{"formula": "La₂Be₂O₅", "sg": "C2/c, monoclinic", "xc": "r²SCAN", "electron effective mass [m0]": 2.30}
{"formula": "Tl₂AsHS₄", "sg": "P1, triclinic", "xc": "r2SCAN+rVV10", "electron effective mass [m0]": 0.85}